{"formula": "Zn3Cd2O5", "sg": "Cm", "case": "under uniaxial strain of -2.4% in the [100] direction", "xc": "DD-RSH-CAM", "calculated band gap [eV]": 2.42, "lab value": "Cd0.4Zn0.6O (alloy, wurtzite, P63mc): optical gap 2.95 eV (direct, electrodeposited polycrystalline film, optical transmission)"}